Simulation summary

Formula	Space group	System	Theory	Result	observed
FePd (iron palladium)	R-3m	-	DFT-PBE	lattice constant a 2.720 Å; c-axis lattice parameter 13.05 Å	-
MgZn3S2Se2	P3m1	-	DFT-PBEsol	lattice constant a 3.926 Å; c-axis lattice parameter 12.97 Å	-
TaN (tantalum mononitride)	P63/mmc	C incorporated on the N sublattice (C_N), site fraction 1/18	DFT-r2SCAN	lattice constant a 2.960 Å; c-axis lattice parameter 5.621 Å; average distance from the dopant site to its 6 nearest neighbors 2.198 Å; relative variation of the volume per atom 0.179 %	-
Al3As2Sb	P3m1	-	DFT-r2SCAN	lattice constant a 4.131 Å; c-axis lattice parameter 10.14 Å; crystallographic density Dx 3.905 g cm⁻³; ⟨dNN⟩ 2.492 Å; minimum interatomic distance 2.461 Å	-
NbV3O8	Cmmm	-	DFT-PBEsol	lattice constant a 6.492 Å; b lattice parameter 6.524 Å; c-axis lattice parameter 5.773 Å	-
CdHgSTe	R3m	-	DFT-r2SCAN	lattice constant a 4.416 Å; c-axis lattice parameter 21.63 Å; crystallographic density Dx 6.444 g cm⁻³; ⟨dNN⟩ 2.623 Å; mean Cd–neighbor distance (4 nearest neighbors) 2.720 Å	-
TiBiSc2O6	R3	-	DFT-PBEsol	lattice constant a 5.454 Å; c-axis lattice parameter 14.33 Å; crystallographic density Dx 5.975 g cm⁻³; ⟨dNN⟩ 2.038 Å; mean Sc–neighbor distance (6 nearest neighbors) 2.131 Å	-
WRuIr2O8	Cmmm	-	DFT-PBE	lattice constant a 6.502 Å; b lattice parameter 6.641 Å; c-axis lattice parameter 6.189 Å	-
NiAl6	R-3m	-	DFT-PBEsol	lattice constant a 2.815 Å; c-axis lattice parameter 46.03 Å; crystallographic density Dx 3.478 g cm⁻³; ⟨dNN⟩ 2.659 Å; minimum interatomic distance 2.450 Å	-
BaHg	Pm-3m	Zn incorporated on the Hg sublattice (Zn_Hg), site fraction 1/16	DFT-PBE	lattice constant a 4.203 Å; average distance from the dopant site to its 8 nearest neighbors 3.619 Å; relative variation of the volume per atom -0.442 %	-
Cu2ZnSnS4 (copper zinc tin sulfide)	I-42m	P incorporated on the S sublattice (P_S), site fraction 1/16	DFT-PBEsol	lattice constant a 5.365 Å; c-axis lattice parameter 10.82 Å; average distance from the dopant site to its 4 nearest neighbors 2.304 Å; relative variation of the volume per atom 0.130 %	-
Sc5InN6	P2/m	C substituting for N (site 1 of 4), 1 in 12	DFT-PBE	lattice constant a 5.591 Å; b lattice parameter 3.224 Å; c-axis lattice parameter 7.893 Å; average distance from the dopant site to its 6 nearest neighbors 2.286 Å; relative variation of the volume per atom 0.978 %	-
BaCO3 (barium carbonate)	C2/m	-	DFT-PBEsol	lattice constant a 7.359 Å; b lattice parameter 5.259 Å; c-axis lattice parameter 8.739 Å; crystallographic density Dx 4.236 g cm⁻³; ⟨dNN⟩ 1.568 Å; ∠(a, c) of the conventional cell 113.8 deg	BaCO3 (witherite, Pnma): density 4.31 g/cm³ (listed as specific gravity)
Pb5S3Se2	R-3m	-	DFT-PBEsol	lattice constant a 4.230 Å; c-axis lattice parameter 51.79 Å; crystallographic density Dx 8.008 g cm⁻³; ⟨dNN⟩ 2.982 Å; minimum interatomic distance 2.958 Å	-
Si2CGe	P3m1	B incorporated on the C sublattice (B_C) (site 1 of 2), site fraction 1/8	DFT-PBE	lattice constant a 3.480 Å; c-axis lattice parameter 11.94 Å; average distance from the dopant site to its 4 nearest neighbors 2.063 Å; relative variation of the volume per atom 0.983 %	-
Pb3Se2Te	C2/m	As incorporated on the Se sublattice (As_Se) (site 2 of 2), As doping level: 25%	DFT (LDA)	lattice constant a 18.90 Å; b lattice parameter 4.311 Å; c-axis lattice parameter 8.638 Å; average distance from the dopant site to its 6 nearest neighbors 2.945 Å; relative variation of the volume per atom -1.948 %	-
Ga2TeSe	P63mc	S incorporated on the Se sublattice (S_Se), site fraction 1/8	r2SCAN+D3(BJ)	lattice constant a 3.911 Å; c-axis lattice parameter 16.56 Å; average distance from the dopant site to its 3 nearest neighbors 2.410 Å; relative variation of the volume per atom -0.646 %	-
Ag3In	C2/m	-	DFT-r2SCAN	lattice constant a 12.53 Å; b lattice parameter 3.102 Å; c-axis lattice parameter 9.949 Å; ∠(a, c) of the conventional cell 128.9 deg	-
Ge7Si3	Cm	P incorporated on the Si sublattice (P_Si) (next to 3 Ge and 1 Si), site fraction 1/9	DFT-PBEsol	lattice constant a 6.828 Å; b lattice parameter 19.69 Å; c-axis lattice parameter 3.974 Å; average distance from the dopant site to its 4 nearest neighbors 2.392 Å; relative variation of the volume per atom 0.004 %	-
InGaScSb3	I4mm	Cd incorporated on the In sublattice (Cd_In), site fraction 1/5	DFT-r2SCAN	lattice constant a 4.024 Å; c-axis lattice parameter 19.99 Å; average distance from the dopant site to its 5 nearest neighbors 3.010 Å; relative variation of the volume per atom -0.473 %	-
Sn2GeSeTe2	P3m1	In incorporated on the Sn sublattice (In_Sn) (next to 6 Te), site fraction 1/8	DFT-PBEsol	lattice constant a 4.250 Å; c-axis lattice parameter 10.60 Å; average distance from the dopant site to its 6 nearest neighbors 3.127 Å; relative variation of the volume per atom -1.065 %	-
YScAl4N6	Cm	C incorporated on the N sublattice (C_N) (next to 2 Al), C doping level: 8.33%	DFT-PBE	lattice constant a 5.704 Å; b lattice parameter 10.17 Å; c-axis lattice parameter 5.106 Å; average distance from the dopant site to its 2 nearest neighbors 1.983 Å; relative variation of the volume per atom 1.121 %	-
GaAlO3	R-3	Hg incorporated on the Ga sublattice (Hg_Ga), site fraction 1/8	DFT-PBEsol	lattice constant a 4.934 Å; c-axis lattice parameter 13.37 Å; average distance from the dopant site to its 6 nearest neighbors 2.235 Å; relative variation of the volume per atom 2.844 %	-
CsBaI3	Pnma	-	DFT-r2SCAN	lattice constant a 9.326 Å; b lattice parameter 5.334 Å; c-axis lattice parameter 20.42 Å; crystallographic density Dx 4.256 g cm⁻³; ⟨dNN⟩ 3.540 Å; minimum interatomic distance 3.423 Å	CsBaI3 (phase not stated): density 4.8 g/cm³ (single crystal, Eu-doped)